DFT results

monoclinic HfO2, Sr–N defect pair (Sr_Hf–N_O), charge +3, at a 3-fold site of O, C1 symmetry, local vibrational mode: the highest of 2, mainly a stretch of O-N
functional: RPBE at r2SCAN's lattice
remark: its lab check passed, but had no case like this
harmonic frequency ω: 1279 cm^-1

SiO2(101) (α-cristobalite, 4.9 single silanols/nm²), band of the antisymmetric Hf-O stretch of OH bonded to Hf (one mode per cell) at the reacting site before the step Hf-O-H* + SiH3(NiPr2) → Hf-O-SiH3* + HNiPr2 (earlier: HfCl4 binds at O-H and loses Cl as HCl, then H2O replaces the grafted group's Cl with OH, releasing HCl (three times)), 1.6 nm² cell
functional: rev-vdW-DF2
remark: such values missed their lab check in r2SCAN+rVV10; less sure, as it couples to atoms that were held
harmonic frequency ω: 534 cm^-1

Si-I, H–B defect pair (H_i–B_Si), charge 0, C3v symmetry, local vibrational mode: the 3rd highest of 3
functional: DFT (r2SCAN)
harmonic frequency ω: 547 cm^-1
ω_harm (64-site cell, 1 k-point): 576 cm^-1
harmonic wavenumber ν̃ after ¹¹B → ¹⁰B isotope substitution of the defect boron atom: 565 cm^-1

wurtzite GaN (space group P63mc), Zn on Ga's site next to interstitial H, charge 0, C3v symmetry, local vibrational mode: the 3rd highest of 3, mostly of atoms other than the defect's H, in a phonon gap
functional: PBEsol at r2SCAN's lattice
remark: its lab check passed, but had no case like this
harmonic frequency ω: 493 cm^-1

bixbyite In2O3, H–Al defect pair (H_i–Al_In), charge +1, C1 symmetry, local vibrational mode: the 3rd highest of 4, a bend or wag of H across its bond to O
functional: RPBE at r2SCAN's lattice
harmonic frequency ω: 817 cm^-1

gaseous SF2Br, name: bromodifluorosulfur
functional: ωB97X-D3(BJ)
harmonic vibrational frequency of mode 1 of 6 (ascending order): 171 cm^-1
harmonic vibrational frequency of mode 2 of 6 (ascending order): 264 cm^-1
harmonic vibrational frequency of mode 3 of 6 (ascending order): 279 cm^-1
harmonic vibrational frequency of mode 4 of 6 (ascending order): 456 cm^-1
harmonic vibrational frequency of mode 5 of 6 (ascending order): 598 cm^-1
harmonic vibrational frequency of mode 6 of 6 (ascending order): 676 cm^-1

2H-WSe2, H–P defect pair (H_i–P_Se), 2H polytype, at the measured lattice, charge 0, C3v symmetry, local vibrational mode: the 2nd highest of 4, a bend or wag of H across its bond to P, 2-fold degenerate
functional: DFT (PBEsol)
harmonic frequency ω: 586 cm^-1

beta-Si3N4 (space group P63/m), C on Si's site next to P on Si's site, charge 0, C1 symmetry, local vibrational mode: the highest of 4, mainly a stretch of N-P
functional: DFT (r2SCAN)
harmonic frequency ω: 1302 cm^-1
harmonic frequency ω with nitrogen-15 substituted for one nitrogen-14 atom at a distance of 1.54 Å from the defect's phosphorus: 1269 cm^-1

(2×1)-reconstructed Ge(100) surface with each dimer capped by one OH and one H and all OH on the same side of the row, band of the Ge-O stretch of OH bonded to Ge (one mode per cell) at the reacting site after the step O-H* + Hf(NMe2)4 → O-Hf(NMe2)3* + HNMe2, 1.3 nm² cell
functional: DFT (PBEsol)
remark: the product may have lower forms
harmonic frequency ω: 668 cm^-1

monoclinic ZrO2, C–C defect pair (C_O–C_O), charge +2, at a 3-fold site of O, C1 symmetry, local vibrational mode: the only one, mainly a stretch of C-C
functional: RPBE at r2SCAN's lattice
remark: its lab check passed, but had no case like this; the structure may be metastable in r2SCAN
harmonic frequency ω: 1861 cm^-1

monoclinic HfZrO4 (space group Pc, #7), Mg–C defect pair (Mg_Hf–C_O), polar orthorhombic phase, Hf and Zr in alternate (001) planes, charge +2, at a 3-fold site of O, C1 symmetry, local vibrational mode: the 3rd highest of 3
functional: HSE06 at r2SCAN's lattice
remark: its lab check passed, but had no case like this; may lie within the host's longitudinal optical band
harmonic frequency ω: 824 cm^-1

dimerized 2×1 (100) surface of Si0.5Ge0.5 with one hydrogen atom chemisorbed on each dimer atom, loss peak (mostly the Si-H stretch of SiH bonded to three Ge) in the infrared difference spectrum (after less before, reacting groups only, field normal to the surface, 20 cm-1 line width) of the step Si-H* + HfCl4 → Si-HfCl3* + HCl, 1.2 nm² cell
functional: r2SCAN+rVV10
remark: one random arrangement of the alloy; the product may have lower forms
harmonic frequency ω: 2160 cm^-1

4H-SiC(0001) with each surface Si atom singly terminated by hydrogen, band of the Si-H stretch of SiH bonded to three C (the lower in wavenumber of 2 such; 2 modes per cell) at the reacting site after the step Si-H* + HfCl4 → Si-HfCl3* + HCl, 1.0 nm² cell
functional: DFT (PBEsol)
remark: the product may have lower forms
harmonic band position averaged over modes with intensities as weights: 1892 cm^-1

Si0.25Ge0.75(001)-(2×1) with all other surface sites capped by H, band of the umbrella of GeH3 bonded to Si (2 modes per cell) at the reacting site after the step Ge2H6(g) → GeH3* + GeH3* (at the two atoms of one dimer (bare Si and bare Si)), 2.5 nm² cell
functional: DFT (PBEsol)
remark: the product may have lower forms
harmonic band position averaged over modes with intensities as weights: 734 cm^-1

gaseous NH2Br, name: bromoamine
functional: ωB97X-D3(BJ)
harmonic vibrational frequency of mode 1 of 6 (ascending order): 644 cm^-1
harmonic vibrational frequency of mode 2 of 6 (ascending order): 1015 cm^-1
harmonic vibrational frequency of mode 3 of 6 (ascending order): 1148 cm^-1
harmonic vibrational frequency of mode 4 of 6 (ascending order): 1604 cm^-1
harmonic vibrational frequency of mode 5 of 6 (ascending order): 3507 cm^-1
harmonic vibrational frequency of mode 6 of 6 (ascending order): 3599 cm^-1

hydroxylated wurtzite ZnO(0001) (5.6 bridging OH/nm²), band of the symmetric Si-C stretch of CH3 bonded to Si (one mode per cell) at the reacting site after the step O-H* + SiMe3(NMe2) → O-SiMe3* + HNMe2, 1.1 nm² cell
functional: DFT (PBEsol)
remark: such values missed their lab check in r2SCAN+rVV10; the slab has an unscreened polarization field; the product may have lower forms
harmonic frequency ω: 593 cm^-1

gaseous SiHI, name: iodosilylene
functional: ωB97X-D3(BJ)
harmonic vibrational frequency of mode 1 of 3 (ascending order): 376 cm^-1
harmonic vibrational frequency of mode 2 of 3 (ascending order): 765 cm^-1
harmonic vibrational frequency of mode 3 of 3 (ascending order): 2086 cm^-1

gaseous Y(NH2)⁺, doublet, cation of: amidoyttrium
functional: ωB97X-D3(BJ)
harmonic vibrational frequency of mode 1 of 6 (ascending order): 388 cm^-1
harmonic vibrational frequency of mode 2 of 6 (ascending order): 615 cm^-1
harmonic vibrational frequency of mode 3 of 6 (ascending order): 676 cm^-1
harmonic vibrational frequency of mode 4 of 6 (ascending order): 1537 cm^-1
harmonic vibrational frequency of mode 5 of 6 (ascending order): 3516 cm^-1
harmonic vibrational frequency of mode 6 of 6 (ascending order): 3597 cm^-1

bare AlN(10-10), band of the rock of CH3 bonded to N (mixed with the umbrella of CH3 bonded to Si; the highest in wavenumber of 4 such; one mode per cell) at the reacting site after the step SiMe3(NMe2) → SiMe3* + NMe2*, 0.9 nm² cell
functional: r2SCAN+rVV10
remark: the product may have lower forms
harmonic frequency ω: 1266 cm^-1

gaseous [(LiCl)2]⁺, doublet, cation of: lithium chloride dimer
functional: ωB97X-D3(BJ)
harmonic vibrational frequency of mode 1 of 6 (ascending order): 52 cm^-1
harmonic vibrational frequency of mode 2 of 6 (ascending order): 264 cm^-1
harmonic vibrational frequency of mode 3 of 6 (ascending order): 267 cm^-1
harmonic vibrational frequency of mode 4 of 6 (ascending order): 268 cm^-1
harmonic vibrational frequency of mode 5 of 6 (ascending order): 409 cm^-1
harmonic vibrational frequency of mode 6 of 6 (ascending order): 426 cm^-1

gaseous GeBr3, name: tribromogermyl radical
functional: ωB97X-D3(BJ)
harmonic vibrational frequency of mode 1 of 6 (ascending order): 84 cm^-1
harmonic vibrational frequency of mode 2 of 6 (ascending order): 85 cm^-1
harmonic vibrational frequency of mode 3 of 6 (ascending order): 120 cm^-1
harmonic vibrational frequency of mode 4 of 6 (ascending order): 271 cm^-1
harmonic vibrational frequency of mode 5 of 6 (ascending order): 332 cm^-1
harmonic vibrational frequency of mode 6 of 6 (ascending order): 333 cm^-1

gaseous MnF2, name: manganese difluoride
functional: ωB97X-D3(BJ)
harmonic vibrational frequency of mode 1 of 4 (ascending order): 126 cm^-1
harmonic vibrational frequency of mode 2 of 4 (ascending order): 127 cm^-1
harmonic vibrational frequency of mode 3 of 4 (ascending order): 576 cm^-1
harmonic vibrational frequency of mode 4 of 4 (ascending order): 722 cm^-1

beta-Ga2O3 (space group C2/m, #12), H–Be defect pair (H_i–Be_Ga), charge 0, at a 4-fold site of Ga, Cs symmetry, local vibrational mode: the 3rd highest of 3
functional: PBEsol at r2SCAN's lattice
remark: its lab check passed, but had no case like this; may lie within the host's longitudinal optical band
harmonic frequency ω: 844 cm^-1

bare Ru(0001) surface, band of the up-and-down vibration of H bonded to three Ru (2 modes per cell) at the reacting site after the step H2 → H* + H* (H2 dissociates at a bond to H), 1.0 nm² cell
functional: r2SCAN+rVV10
remark: such values missed their lab check in r2SCAN+rVV10; the product may have lower forms
harmonic band position averaged over modes with intensities as weights: 1120 cm^-1
harmonic wavenumber after deuteration (H → D): 792 cm^-1

diamond (C), H–H defect pair (H_i–H_i), charge 0, C3v symmetry, local vibrational mode: the highest of 3, shared by the defect's H and H
functional: RPBE at r2SCAN's lattice
harmonic frequency ω: 3765 cm^-1

gaseous AsH2I⁻, doublet, anion of: iodoarsine
functional: ωB97X-D3(BJ)
harmonic vibrational frequency of mode 1 of 6 (ascending order): 97 cm^-1
harmonic vibrational frequency of mode 2 of 6 (ascending order): 300 cm^-1
harmonic vibrational frequency of mode 3 of 6 (ascending order): 345 cm^-1
harmonic vibrational frequency of mode 4 of 6 (ascending order): 1011 cm^-1
harmonic vibrational frequency of mode 5 of 6 (ascending order): 2224 cm^-1
harmonic vibrational frequency of mode 6 of 6 (ascending order): 2232 cm^-1